1. initially bare Cu(110), then modified (added N: 8.4 per nm²), recoil ejection of N from the surface, kick along the outward normal to the N atom, which has 4 N-Cu bonds to the surface and is outermost, 0.72 nm² cell at 0 K, one trajectory after a recoil of 6.308 eV: r2SCAN molecular dynamics instantaneous Ek of N in the surface-normal direction at 81.39 fs 0.57 eV